compound; case; method; remark; minimum pseudocubic lattice parameter [angstrom]; intermediate pseudocubic lattice parameter [angstrom]; longest cell edge in the pseudocubic setting [angstrom]
vacancy-compensated Y-doped Pca2₁ HfO₂, Y on 6.25% of cation sites and vacancies on 1.56% of O sites; clamped to the polar phase's (111) plane at -2% biaxial strain, in its own lowest orientation, one quasi-random Hf30Y2O63 cell; DFT-LDA; not checked against measurements; 4.968; 4.997; 5.146
antipolar orthorhombic (Pbca) HfO2 with S on 3.12% of the anion sites; stress-free, Hf32O62S2 cell; r2SCAN meta-GGA; not checked against measurements; 5.034; 5.088; 5.270
non-polar Pbcn phase of HfO₂ with 6.25% of the cations replaced by Tb and 1.56% of the O sites vacant for charge compensation; stress-free, one quasi-random Hf30Tb2O63 cell; r2SCAN+rVV10; not checked against measurements; 4.968; 5.196; 5.632
vacancy-compensated Ga-doped Pca2₁ ZrO₂, Ga on 12.5% of cation sites and vacancies on 3.12% of O sites; clamped to the polar phase's (001) plane at -2% biaxial strain, in its own lowest orientation, one quasi-random Zr28Ga4O62 cell; r2SCAN+rVV10; not checked against measurements; 4.942; 5.157; 5.287
polar orthorhombic (Pca21) ZrO2 with Ga on 6.25% of the cation sites and compensating vacancies on 1.56% of the O sites; clamped to the polar phase's (111) plane at -1% biaxial strain, in its own lowest orientation, one quasi-random Zr30Ga2O63 cell; DFT-LDA; "not checked against measurements; the best-oriented polar phase is strongly distorted"; 5.004; 5.023; 5.184
P21/c-phase HfO₂ with 3.12% of the cation sites taken by Al and 1.56% of the anion sites taken by H; stress-free, one quasi-random Hf31AlO63H cell; r2SCAN meta-GGA; not checked against measurements; 5.112; 5.163; 5.302
tetragonal P42/nmc Hf₀.₅Zr₀.₅O₂ with Sr and Nb substituting 6.25% and 12.5% of the cations, respectively; stress-free, one quasi-random Hf13Zr13Nb4Sr2O64 cell; DFT (PBEsol); "not checked against measurements; the tetragonal cell is distorted, and is tetragonal only on average"; 5.079; 5.100; 5.290
N-doped antipolar Pbca Hf₀.₅Zr₀.₅O₂ (3.12% of anion sites) with charge-compensating vacancies on 1.56% of the O sites; clamped to the polar phase's (001) plane at 0% biaxial strain, in its own lowest orientation, one quasi-random Hf16Zr16O61N2 cell; DFT (PBEsol); not checked against measurements; 5.036; 5.067; 5.239
vacancy-compensated Zn-doped Pca2₁ ZrO₂, Zn on 3.12% of cation sites and vacancies on 1.56% of O sites; clamped to the polar phase's (111) plane at 0% biaxial strain, in its own lowest orientation, one quasi-random Zr31ZnO63 cell; r2SCAN+rVV10; not checked against measurements; 5.062; 5.092; 5.270
P42/nmc tetragonal ZrO₂, Sc on 12.5% of cation sites, compensating O vacancies on 3.12% of O sites; clamped to the polar phase's (001) plane at +2% biaxial strain, in its own lowest orientation, one quasi-random Zr28Sc4O62 cell; r2SCAN meta-GGA; "not checked against measurements; the tetragonal cell is distorted, and is tetragonal only on average"; 5.145; 5.175; 5.356
Hf₀.₅Zr₀.₅O₂:Mg,Ta (6.25 and 12.5 cat%, respectively) in the monoclinic P21/c phase; stress-free, one quasi-random Hf13Zr13Ta4Mg2O64 cell; DFT-LDA; not checked against measurements; 5.038; 5.133; 5.208
antipolar orthorhombic (Pbca) HfO2 with N on 3.12% of the anion sites and F on 3.12% of the anion sites; stress-free, Hf32O60N2F2 cell; r2SCAN meta-GGA; not checked against measurements; 5.015; 5.079; 5.230